Calculated properties

Within LDA, a bilayer of GaSe-type Ga2SSe (Se-Ga-Ga-S from the bottom) on GaS in AbbA CbbC stacking (stacking listed bottom to top, anions in uppercase, layers strained to a common in-plane lattice constant) (remark: not checked against measurements) is found to have an energy relative to AbbA BaaB stacking of 4.74 meV per unit cell, an interlayer spacing between the facing atomic planes of 3.087 Å, an electrostatic potential step (vacuum above minus below) of -193.7 mV, an interlayer shear mode of rigid layers of 14.8 cm-1 and an interlayer breathing mode of rigid layers of 26.0 cm-1.
Within DD-PBE0 on HSE06 geometries, a Co-on-Hf substitution (CoHf) in ordered Hf₀.₅Zr₀.₅O₂ (Pc) (polar orthorhombic phase, Hf and Zr in alternate (001) planes, charge 0, spin 5/2, about C1 symmetry, nucleus: Zr with 7 O at 2.05 to 2.29 Å, 3.65 Å from the atom with the most spin) (remark: hardly checked against measurements for such a metal; a lower, rearranged state exists; the isotropic part lacks core polarization) is found to have an axial ⁹¹Zr hyperfine coupling b (A∥ = a + 2b) of -0.46 MHz.
Within TASK on r2SCAN geometries, Zn2SnO4 (P4122) with Al on 6.25% of the Zn sites (1.5×10²¹ cm⁻³) (periodic array of neutral dopants, site beside 6 O, at the undoped r2SCAN lattice, site symmetry 2, no spin-orbit coupling) (remark: the same calculation in HSE06 missed its lab check) is found to have a rise of the absorption edge (undoped host with as many electrons in rigid bands) of 1.284 eV, an optical effective mass (undoped host with as many electrons in rigid bands) of 0.487 m_e and a unscreened plasma energy (undoped host with as many electrons in rigid bands) of 2.09 eV.
Within RPBE//rev-vdW-DF2, adsorbed SiHI₂ on the Si-terminated tetragonal-phase WSi₂(112) slab with a preadsorbed N(CH₃)₂ coverage of 4.0 nm⁻² (A = 1.24 nm²) (remark: the same calculation in rev-vdW-DF2 missed its lab check on clean surfaces) is found to have a formation energy (against HI(g), SiH4(g) and H2(g)) of 0.21 eV.
Within r2SCAN+rVV10, a single Pd adatom on Au(111) is found to have a distance to the nearest Au atom (at its lowest site) of 2.62 Å, a height above the clean surface's outermost atom (at its lowest site) of 1.87 Å, a Bader charge (at its lowest site) of 0.07 e, a magnitude of its Hirshfeld spin moment (at its lowest site) of 0.00 μB and an energy in the hcp hollow less that in the fcc hollow of 0.089 eV.
Within binary-encounter-Bethe (BEB) theory on G0W0 levels//ωB97X-D3(BJ), gaseous Zr(NMe2)4 (name: tetrakis(dimethylamido)zirconium (TDMAZ)) (remark: not checked against measurements) is found to have an electron-impact ionization rate coefficient (Maxwellian electrons, kT = 2 eV) of 1.9e-15 m³/s, an electron-impact ionization rate coefficient (Maxwellian electrons, kT = 3 eV) of 1.2e-14 m³/s, an electron-impact ionization rate coefficient (Maxwellian electrons, kT = 5 eV) of 6.5e-14 m³/s and an electron-impact ionization rate coefficient (Maxwellian electrons, kT = 10 eV) of 3e-13 m³/s.
Within r2SCAN, an O atom (bonded to 1 In and 2 Ga; 2.84 Å from the defect) at an O vacancy holding one H (charge +1; as H on metal; the missing O was bonded to 1 In and 2 Ga; nearest metals Ga at 1.7 Å, In at 2.0 Å, Ga at 2.6 Å, Ga at 3.3 Å and In at 3.4 Å) in non-crystalline In-Ga oxide of metal composition In:Ga = 1:2 (remark: such values missed their lab check; a learned potential made the glass) is found to have a quadrupole coupling C_Q of ¹⁷O of 5.36 MHz and a field-gradient asymmetry η of 0.78.
An ordered monolayer of the phosphonic acid C18H39O3P (R-PO(OH)2 → RPO3H* + ½ H2, R = octadecyl) on bare Pt(111) substrate was studied in r2SCAN+rVV10 on rev-vdW-DF2 geometries (remark: this kind of calculation missed its lab check; at one density or more, includes a rearrangement of the surface), where its packing density with the lowest energy per molecule (out of 3.75, 4.28 and 5) equals 3.75 molecules/nm².
An N atom (bonded to 2 C and Si, and to Si of the surface) of intact adsorbed SiH3(NMe2) on bare NiSi(010), in the setting Pnma, whose b is the shortest axis (coverage 0.89 per nm²) was studied in r2SCAN on r2SCAN+rVV10 geometries (remark: the thin slab distorts; the surface is metastable, as it has a lower form), where its Bader charge of N (ground state) equals -1.62 e, its Bader charge of N (with the core hole, counting its charge) equals -1.40 e and its adsorbate's gain of Bader electrons with the core hole (which overstates the charge transfer) equals 0.54.
Within r2SCAN, an O vacancy near the interface of SiO2 on Si(001) (model 3) (5.7 Å into the amorphous SiO2 from interface 1, total charge 0, reaction: Si-Si + H2O → Si-OH + H-Si) (remark: one path at one site in one model; not checked against measurements) is found to have a forward barrier of 1.33 eV, a reverse barrier of 3.15 eV and a reaction energy (final less initial state) of -1.82 eV.
Within r2SCAN+rVV10, the reaction Ge-Ge + H2S → Ge-SH + H-Ge of one molecule with one Ge-Ge bond in GeSe glass (at one 2.6 Å bond picked as typical, with the attacked Ge bonded to 3 Se and 1 Ge, and the leaving Ge to 2 Se and 1 Ge at angles of 94° and 103° to the bond, in the product) (remark: a learned potential made the glass; the attacked bond doesn't fully break) is found to have a Bader charge of the attacked Ge of 0.89 e, a Bader charge of the leaving Ge of 0.75 e, a Bader charge of the molecule's S of -0.37 e and a Bader charge of the transferred H of -0.31 e.
Within binary-encounter-Bethe (BEB) theory on G0W0 levels//ωB97X-D3(BJ), gaseous ZnF(NH2) (name: amidofluorozinc) (remark: not checked against measurements) is found to have a total electron-impact ionization cross section at 12 eV of 0.186 Å², a total electron-impact ionization cross section at 15 eV of 0.656 Å², a total electron-impact ionization cross section at 20 eV of 1.84 Å², a total electron-impact ionization cross section at 30 eV of 3.78 Å², a total electron-impact ionization cross section at 50 eV of 5.77 Å² and a total electron-impact ionization cross section at 70 eV of 6.52 Å².
An O atom (bonded to 4 Zn at 1.90 to 1.98 Å) in amorphous In-Zn oxide (In:Zn = 1:2) (defect-free, quenched sample 5) was studied in r2SCAN (remark: such values missed their lab check; a learned potential made the glass), where its quadrupole coupling C_Q of ¹⁷O equals 1.93 MHz and its field-gradient asymmetry η equals 0.83.
thermal ALD of CuAl on Al/Cu-terminated η2-CuAl(001) (axes b < c < a) from Cu(acac)2, then AlH(CH3)2 (doses: 10 Pa for 2 s then 100 Pa for 10 s, with 5 s purges, acac: acetylacetonate) was studied in a mean-field microkinetic model on r2SCAN+rVV10//rev-vdW-DF2 (worse than guessing on published processes) (remark: this model missed its lab check; growth from the precursor alone may be false; the precursor already loosens a ligand as it lands; the model has no sink for the precursor's carbon, so any that stays limits growth; saturation is unsure, as dense layers rebuild the surface; the cycles deposit an excess of the co-reactant's metal, off the film's composition, with solid Al2O3 favoured; the co-reactant alone keeps depositing its own metal), where its net Al growth per cycle (200 °C) equals 37 atoms/nm², its net Cu growth per cycle (200 °C) equals 3.0 atoms/nm², its net Al growth per cycle (400 °C) equals 580000 atoms/nm² and its net Cu growth per cycle (400 °C) equals 1.9 atoms/nm².
the ClF₃ adsorption complex on clean Al(111) (coverage 0.91 per nm², reacted: split into Cl (on Al) and 3 × F (on Al), 3 Cl-F bonds opened) was studied in rev-vdW-DF2, where its shortest bond from adsorbate F to surface Al equals 1.67 Å.
Within rev-vdW-DF2, HCN_ad on the CoAl(110) facet terminated by both Al and Co in the presence of 14.3 preadsorbed aluminum atoms per nm² (A = 0.91 nm²) (remark: this method missed its lab check on clean surfaces) is found to have an adsorption energy (negative if bound) of -1.70 eV and a change in adsorption energy from the clean surface (positive if weaker) of 0.59 eV.